According to DFT-r2SCAN, a H–H defect pair (H_i–H_i) in alpha-quartz silica (P3221) (net spin 1 μB at charge -1 and 0 μB at charge -2) (remark: one charge is never the lowest (negative U); the pair isn't bound at some charges; one vibration describes it poorly; such barriers missed their lab check, and real ones can be far lower) has a classical e⁻ capture barrier (CCD curve crossing, q_initial = -1) of 0.08 eV, a Marcus barrier for electron capture in charge state -1 of 0.04 eV and a Marcus barrier for valence-band hole capture by the -2 charge state of 0.74 eV. At the ωB97M-V/SMD//B3LYP-D4 level, the cleavage of the Si–O bond by H3PO4 in water for the Si(OH)3-OSiH3 cluster model of SiO2 (3 further explicit waters, etchant at 1 mol/L, an alternative to the lowest path found, associative path) (remark: this method missed its lab check) shows an overall free-energy barrier ΔG‡ (25 °C, largest climb from the reactants or any earlier minimum) of 87.6 kJ mol⁻¹. According to ωB97M-V/SMD//B3LYP-D4, the aqueous cleavage of the Si-Si bond of SiH(SiH3)2-SiH3 (a cluster model of silicon) by water (helped by F⁻) (3 further explicit waters, etchant at 1 mol/L, associative path) (remark: this method missed its lab check; the change with temperature is unreliable) has an overall free-energy barrier ΔG‡ (80 °C, largest climb from the reactants or any earlier minimum) of 133.3 kJ mol⁻¹ and a base-10 logarithm of the per-bond Eyring rate in s⁻¹ at 80 °C and an etchant concentration of 1 mol L⁻¹ of -6.8. At the harmonic transition-state theory on optB88-vdW//rev-vdW-DF2 level, CH3NCH2* → CH2NCH2* + H* on the Si-terminated tetragonal WSi2(112) surface (remark: the same calculation in rev-vdW-DF2 missed its lab check on barriers; the surface itself rearranges) shows a base-10 logarithm of the forward reaction rate constant in s⁻¹ at 200 °C of 5.9, a base-10 logarithm of the forward reaction rate constant in s⁻¹ at 300 °C of 7.1 and a base-10 logarithm of the forward reaction rate constant in s⁻¹ at 400 °C of 7.9.